AlC₂NSi₂ (space group P3m1); r2SCAN+rVV10; net moment: 0.0 μB per atom
Sb₂Se₅Te (space group Cmcm); r2SCAN+rVV10; net moment: 0.0 μB per atom
La3Ga2CrO9 (space group C2); r2SCAN+U; net moment: 0.0 μB per atom
Ba₁₅EuSc₁₆O₄₀ (barium europium scandium oxide) (space group Pm); DFT (r2SCAN) (remark: the magnetic order is undecided); net moment: 0.1 μB per atom
K₂Ba₄C₁₂H₇ (space group P3̄m1); r2SCAN+rVV10; net moment: 0.0 μB per atom
Cu₃Ti₂TaO₈ (copper titanium tantalum oxide) (space group C2/m); DFT (r2SCAN); net moment: 0.0 μB per atom
La-Ru-Cu compound La₃Ru₂Cu (space group Pnma); DFT (r2SCAN); net moment: 0.0 μB per atom
BaBi₂Ca₅O₆SiSr (space group Fmm2); DFT (r2SCAN); net moment: 0.0 μB per atom
CoNiSi₂ (cobalt nickel silicide) (space group P2₁); DFT (r2SCAN); net moment: 0.0 μB per atom
CuF₆Sb (space group R3̄); DFT (r2SCAN); net moment: 0.0 μB per atom
Ba₂₆MgO₂₇ (barium magnesium oxide) (space group R3m); r2SCAN0; net moment: 0.0 μB per atom
Ga₄Nb₃O₁₄ (gallium niobium oxide) (space group P1̄); DFT (r2SCAN) (remark: the magnetic order is undecided); net moment: 0.0 μB per atom
UHf3C4 (space group Cmmm); DFT (PBEsol); net moment: 0.0 μB per atom
C₆NNb₁₄Se₇Te₇ (space group P321); r2SCAN+rVV10; net moment: 0.0 μB per atom
Ru-Pt compound RuPt (space group P4/nmm); DFT (r2SCAN); net moment: 0.0 μB per atom
Mg₁₇Si₁₂ (magnesium silicide) (space group I4̄3m); DFT (r2SCAN); net moment: 0.0 μB per atom
BaCN₂ (space group R3̄m); r2SCAN+rVV10; net moment: 0.0 μB per atom
Ge₉Mg₇O₂₄ (space group R3); DFT (r2SCAN); net moment: 0.0 μB per atom
IrB (iridium boride) (space group Cmcm); DFT (PBEsol); net moment: 0.0 μB per atom
Mg₃O₁₆RuS₄ (space group Cmcm); hybrid DFT (HSE06); net moment: 0.0 μB per atom
AlCu₈Fe₃Ni₄S₁₆ (space group I4̄2m); DFT (r2SCAN); net moment: 0.0 μB per atom
CdFHO (space group Pnma); HSE06+D3; net moment: 0.0 μB per atom
AlAs (aluminum arsenide) (space group Pbca); r2SCAN+rVV10; net moment: 0.0 μB per atom
Ac₅Si₄ (actinium silicide) (space group P6/mmm); DFT (r2SCAN) (remark: the magnetic order is undecided); net moment: 0.1 μB per atom